## tetragonal VCrMn (No. 99)
r2SCAN meta-GGA results
K$_{0}$: 99 GPa

## α-MnO(OH)
HSE06 hybrid DFT results
computed E$_{g}$^dir: 3.25 eV